First-principles data

compound	space group	case	measured	method	remark	result
TaVB3	Cmcm	(001) surface, 7.6 Å film	-	r2SCAN meta-GGA	-	WF 4.56 eV
MgYCu2	Fm-3m	Ti substituting for Y, 1 in 8	-	DFT (PBEsol)	-	near-Fermi-level density of states (DOS, window half-width ≈ 0.4 eV) 0.644 states/eV per atom
LiCu2TaSeS3	Cm	-	-	HSE06 hybrid DFT	-	calculated energy band gap 2.79 eV
Na2HgGeS4	Fmm2	-	-	DFT (PBEsol)	-	volume per atom 24.9 A^3/atom
Na3LiH4Se4	P2	-	-	DFT (PBEsol)	-	mean bond length at the Li site for 4-fold coordination 2.673 Å; mean bond length at the Na site for 4-fold coordination 2.893 Å
CaAu4Al8	I4/mmm	-	-	DFT-LDA	-	near-Fermi-level density of states (DOS, window half-width ≈ 0.4 eV) 0.305 states/eV per atom
MgSc2Pd3	P4/mmm	(110) facet, 9.3 Å thin film	-	r2SCAN meta-GGA	-	mean NN distance 2.720 Å; film thickness t from the outermost nuclear positions 7.051 Å; minimum distance between any two atoms 2.649 Å
Nb6FeAs2	P-62m	(10-10) facet, 12.2 Å thin film	-	r2SCAN+rVV10	-	surface formation energy 2.05 J m-2
Co4Ni	Immm	(001) surface, 6.1 Å film	-	MEAM (force field)	-	surface formation energy 1.92 J m-2
ordered Rb2Te0.5S0.5Se2	Cm	-	-	PET-OMat-S (machine-learned potential)	-	speed of sound (shear waves, polycrystal) 1.306 km/s; elastic-constant Debye temperature TD 130.6 K
K3Cl2I	P-3m1	-	-	DFT (PBEsol)	-	calculated minimum direct energy gap 3.635 eV
YRh2Zn2	P4/mbm	(100) facet, 10.8 Å thin film	-	rev-vdW-DF2	-	near-Fermi-level density of states (DOS, window half-width ≈ 0.2 eV) 0.489 states/eV per atom
In2Ga5As2Sb5	Imm2	P-for-As substitution, 1 of 4 replaced	-	r2SCAN meta-GGA	-	lattice parameter along the a axis 4.309 Å; cell length b 30.30 Å; cell length c 6.111 Å; avg. dopant–NN distance (4 neighbors) 2.482 Å; relative change in volume per atom -0.797 %
InGa2P2Sb	Cm	neutral P vacancy (next to 3 Ga and 1 In), 36-atom cell, from the pure elements	-	r2SCAN meta-GGA	doubtful	defect formation enthalpy ΔHf 2.95 eV
TaMoSi2C4	P3m1	(11-20) facet, 7.8 Å thin film	-	r2SCAN+SOC	-	near-Fermi-level density of states (DOS, window half-width ≈ 0.2 eV) 0.260 states/eV per atom
orthorhombic perovskite zinc metagermanate	-	Ag-for-Ge substitution, 1 of 8 replaced	-	PET-OMat-S (machine-learned potential)	-	energy of substitution 5.94 eV
Ti5Te8	C2/m	neutral C interstitial, 26 atoms per supercell	-	DFT (PBEsol)	-	near-Fermi-level density of states (DOS, window half-width ≈ 0.4 eV) 0.666 states/eV per atom
TiSiGe	P2/c	(001) facet, 8.4 Å thin film	-	DFT (PBEsol)	-	surface formation energy 1.98 J m-2
Cs2RhF4Cl2	I4/mmm	(100) facet, 3.5 Å thin film	-	PBEsol+SOC	-	calculated energy band gap 0.21 eV
ReSTe	I-4m2	Co substituting for Re, 1 in 8	-	r2SCAN meta-GGA	-	energy of substitution 1.32 eV
LaPtAs	I41md	-	-	r2SCAN meta-GGA	-	lattice parameter along the a axis 4.242 Å; cell length c 15.17 Å; mass per unit volume 9.952 g cm⁻³; mean NN distance 2.734 Å; minimum distance between any two atoms 2.475 Å
Pd6CuZn2	Fmmm	neutral H interstitial, 27-atom cell	-	GAM	-	near-Fermi-level density of states (DOS, window half-width ≈ 0.4 eV) 0.470 states/eV per atom
BaSnNb2O8	C2/m	-	-	r2SCAN meta-GGA	-	orientationally averaged effective hole mass (harmonic average) 1.765 m_e
calcium fluoride	Pnma	Ba-for-Ca substitution, 6.25% Ba-doped	undoped CaF2 (Fm-3m): band gap 12.1 eV (bulk)	evGW0@r2SCAN	-	calculated widest DOS gap near the Fermi level EF 11.42 eV; calculated energy of the lowest unoccupied state relative to the highest occupied state 11.42 eV
A15 V3Pd	Pm-3n	W substituting for Pd, 1 in 8	-	r2SCAN+SOC	-	near-Fermi-level density of states (DOS, window half-width ≈ 0.4 eV) 1.137 states/eV per atom
ordered WS1.5Te0.25Se0.25	Pm	-	-	rev-vdW-DF2	-	B0 54 GPa
TiMo5Al2	P-4m2	-	-	WC	doubtful: it includes the strain energy of another functional's geometry	E_f -0.26 eV/atom
tantalum diboride	P-3m1	-	-	r2SCAN+SOC	-	near-Fermi-level density of states (DOS, window half-width ≈ 0.4 eV) 0.326 states/eV per atom
MgAg2GeTe4	I-42m	(100) surface, 12.7 Å film	-	r2SCAN meta-GGA	-	EA 5.20 eV
Ca5Ag	C2/m	(100) surface, 12.1 Å film	-	PBEsol+D3	-	WF 2.91 eV
Zr2TiN2	C2/m	(001) surface, 11.3 Å film	-	r2SCAN+D3(BJ)	-	near-Fermi-level density of states (DOS, window half-width ≈ 0.2 eV) 0.534 states/eV per atom
Ca2RhPd3Ge4	P-4m2	neutral Rh vacancy, 40 atoms per supercell	-	r2SCAN meta-GGA	-	near-Fermi-level density of states (DOS, window half-width ≈ 0.4 eV) 0.438 states/eV per atom